DFT results

Within DFT (r2SCAN), Pt4SiGe3 [Pmm2, orthorhombic] (on the lattice of Sn4SiGe3) is found to have a ⟨dNN⟩ of 2.511 angstrom and an average nearest-neighbor distance at the 4-coordinate Pt site of 2.527 angstrom.

TiNb3C2Ge2 [P3m1, trigonal] was studied in vdW-DF2, where its DOS near EF (about ±0.2 eV) equals 0.548 states/eV per atom.

Zn2GeO4 (zinc orthogermanate) [Imma, orthorhombic] (on the lattice of Zn2SiO4) was studied in DFT-PBEsol, where its min. optical phonon freq. at Γ (imag. as negative) equals 95.34 1/cm, its mean high-frequency relative permittivity equals 4.500 and its n_avg (long-wavelength limit, mean over directions) equals 2.121. In experiments on unstrained Zn2GeO4 (hexagonal, R-3), the refractive index is 1.802 (at 589 nm, along c).

Ca3ZnSn2 [P4/mmm] was studied in DFT (r2SCAN), where its calculated bandgap energy equals 0.0 eV.

Within DFT (r2SCAN), W3CrSb8 [P422, tetragonal] (remark: not the ground state) is found to have a theoretical density of 10.31 g cm⁻³, a ⟨dNN⟩ of 2.876 angstrom, an a-axis length of 6.628 angstrom, a c lattice constant of 5.782 angstrom, an average nearest-neighbor distance around Cr (CN = 10) of 2.910 angstrom and an average nearest-neighbor distance around W (CN = 10) of 2.887 angstrom.

Within DFT-PBEsol, RhRbSe2 [R3m, rhombohedral] is found to have a hole conductivity effective mass (directional harmonic mean) of 1.200 m_e, a polycrystalline shear modulus in the Voigt-Reuss-Hill approximation of 29.74 GPa, an isotropic Young's modulus in the Voigt–Reuss–Hill (VRH) scheme of 76.21 GPa, an elastic constant C11 of 112.3 GPa and an elastic constant C12 of 44.46 GPa.

Ir2Mn [Cmmm, orthorhombic] (+1.2% uniaxial strain along [010]) was studied in DFT (r2SCAN), where its a-axis length equals 3.816 angstrom, its b-axis length equals 11.76 angstrom, its c lattice constant equals 3.736 angstrom, its theoretical density equals 17.41 g cm⁻³, its ⟨dNN⟩ equals 2.663 angstrom and its distance from Ir to its farthest first-shell neighbor equals 2.761 angstrom.

Within CAM-B3LYP, AgCuAl2Te4 [I-4] (+1% biaxial strain in the (100) plane) is found to have a calculated bandgap energy of 4.5 eV.

AlIn3AsSb3 [R3m, rhombohedral] was studied in HISS, where its calculated bandgap energy equals 0.5 eV.

Within DFT (r2SCAN), CsBrF2 [P63/mmc, hexagonal] (remark: without LO-TO splitting) is found to have a highest optical phonon frequency at Γ of 495 1/cm.

Within MS0, AlZnIrTi [F-43m, cubic] (remark: doubtful: the gap is so narrow that the bands may be inverted) is found to have a hole conductivity effective mass (directional harmonic mean) of 0.574 m_e.

AuSrBaAs [F-43m, cubic] was studied in DFT (LDA), where its ΔHf equals -1.0 eV per atom.

Within GW (G₀W₀@HSE06), hexagonal chromium disilicide (+1.5% uniaxial strain along [11-20]) is found to have a calculated Eg^dir of 1.026 eV. As measured, unstrained CrSi2 (P6222) has a smallest direct gap of 0.67 eV (optical absorption).

NaAlP2Se6 [C2] was studied in vdW-DF2, where its bulk modulus B equals 22 GPa.

Within AM05, In3PSb2 [Imm2, orthorhombic] is found to have an average volume per atom of 32 Å3/atom.

Within DFT (r2SCAN), TlLiNa2I4 [Cmmm, orthorhombic] is found to have a theoretical density of 4.588 g cm⁻³, a ⟨dNN⟩ of 3.167 angstrom, an a-axis length of 9.342 angstrom, a b-axis length of 13.05 angstrom, a c lattice constant of 4.542 angstrom and an average nearest-neighbor distance around Na (CN = 6) of 3.267 angstrom.